DFT results

MACE-MPA-0 (machine-learned potential) gives ordered Hf0.25Zr0.5Ti0.25N [Pmm2] an energy relative to the Pmmm order of -13.16 meV/atom.